Crystal; System; Functional; Remark; Energy required for desorption of the etch product [eV]
(110)-oriented α-PdCl2; reaction Pd(THF)2* + 2 Cl* → Pd vacancy + PdCl2(THF)2(g) at a top Pd atom (originally bonded to 4 Cl), surface area of 1.55 nm² per cell; rev-vdW-DF2//r²SCAN+rVV10; "not checked against measurements; a state may be metastable"; 2.93
amorphous GaF3; reaction Ga(NH3)2* + 3 F* → Ga vacancy + GaF3(NH3)2(g) at a top Ga atom (originally bonded to 5 F), surface area of 1.39 nm² per cell; HSE06-D3(BJ)//r²SCAN+rVV10; "not checked against measurements; one site of one small amorphous model"; 3.39